Calculations on a HfNbC2(11-20) slab in R-3m, rhombohedral (thickness t = 4.8 Å) with rev-vdW-DF2 (remark: doubtful: it includes the strain energy of another functional's geometry) yield a surface energy of 3.8 J/m^2.

Calculations on the (111) surface of K in Im-3m (12.0 Å film) with PBE (remark: doubtful: it includes the strain energy of another functional's geometry) yield a surface energy of 0.1 J/m^2. As measured, K (Im-3m) has a mean surface energy of 0.12 J/m².

With r2SCAN, we obtain for a CdV2O6(0 1 0) slab in C2/m, monoclinic (thickness t = 3.6 Å) a VBM depth below vacuum of 7.6 eV.

With PBE, we obtain for Li4BrCl3 in Pm-3m an incompressibility of 31 GPa.

With r2SCAN, we obtain for a film with its surfaces parallel to the (001) planes of HfO2 (ca. 8 Å thick, outermost oxygen exchanged for selenium) a calculated energy gap of 1.3 eV.

Calculations on the (110) surface of GdN in Fm-3m (8.7 Å film) with PBEsol yield a mean NN distance of 2.332 angstrom, an extent of the slab's atomic coordinates along the surface normal of 6.776 angstrom and a closest atom–atom distance of 2.284 angstrom.

Calculations on Bi2Sb2As3Br3 in Cm, monoclinic with PBE+D3(BJ) yield a mean interlayer distance of 9.178 angstrom.

Calculations on a two-dimensional crystal of WMoSe4 in C2/m, monoclinic (2-layer-thick film) with r2SCAN+D3(BJ) yield an electron affinity χ of 3.9 eV.

Calculations on TiVN2 in P4/mmm, tetragonal with PET-OMat-S (machine-learned potential) yield a lowest zone-center optical phonon frequency (negative if imaginary) of 158.1 cm-1.

With MACE-MPA-0+D3(BJ) (machine-learned potential), we obtain for a neutral Va(O) center (site 1 of 4) in Mg3ZnO4 in Pmm2, orthorhombic (+0.75% equibiaxial strain in (010) ∥ {0001}_hex, supercell size: 32 atoms, pure elemental reservoirs) an E_f of 6.0 eV.

With MACE-MPA-0 (machine-learned potential), we obtain for HfZr2N3 in I4/mmm an incompressibility of 258 GPa.

Calculations on zincblende CdS in F-43m, cubic with AM05 yield a calculated largest energy gap near the Fermi level of 1.274 eV and a calculated ε(lowest unoccupied) − ε(highest occupied) of 1.274 eV. Measurements on it find a band gap of 2.5 eV (β, zincblende).